Simulation summary

CrPd9Ag2 (space group #123), copper replacing palladium (site 1 of 4), 1/18 substitution / PBEsol (remark: not the ground state) / lattice parameter a 3.886 Å / c lattice constant 11.60 Å / average nearest-neighbor distance at the 12-coordinate dopant site 2.667 Å / ΔV_atom/V_atom -0.799 %
NpOS (100) (space group #129), 3.7 Å thick film / MACE-MPA-0 (machine-learned potential) / surface formation energy 0.4 J/m^2